{"formula": "Ga2Cd4HgSe8", "sg": "#3", "xc": "r2SCAN+rVV10", "computed minimum direct band gap [eV]": 0.99}
{"formula": "CaBe2Ge2-type Ni2LaAs2", "xc": "r2SCAN", "B_0 [GPa]": 124}
{"formula": "RbCN3H4", "sg": "#62", "xc": "HSE06", "computed bandgap [eV]": 5.41}
{"formula": "B2 IrLu", "xc": "r2SCAN", "formation energy [eV/atom]": -1.01, "experiment": "formation enthalpy -171 kJ/mol (298 K, high temperature calorimetry)"}
{"formula": "Al2Pt2La", "sg": "#129", "case": "(112) slab, slab: large", "xc": "BEEF-vdW, on RPBE's structures", "ΔE_CO* (BEEF-vdW) [eV]": -0.88}
{"formula": "Ta6W3Re", "sg": "P21/m", "xc": "r2SCAN", "computed bandgap [eV]": 0.00}
{"formula": "Co2LiS4", "sg": "#227", "xc": "r2SCAN", "magnetic moment per atom [μ_B/atom]": 0.00}
{"formula": "Ca16N8BrF7", "sg": "#2", "xc": "HSE06", "formation energy [eV/atom]": -1.96}
{"formula": "orthorhombic Al6Mn", "xc": "r2SCAN", "volume per atom [Å^3/atom]": 15.2}
{"formula": "Al8Fe4Zr", "sg": "#139", "case": "(100) slab", "xc": "RPBE", "O adsorption energy (RPBE) [eV]": -1.66, "N adsorption energy (RPBE) [eV]": -1.05, "DFT-RPBE ΔΔE_ads(N − O) [eV]": 0.614}
{"formula": "Cd2UO5", "sg": "C2/c", "xc": "r2SCAN", "magnetic moment per atom [μ_B/atom]": 0.00}
{"formula": "MgNa2Cl4", "sg": "#55", "xc": "r2SCAN+rVV10", "magnetic moment per atom [μ_B/atom]": 0.00}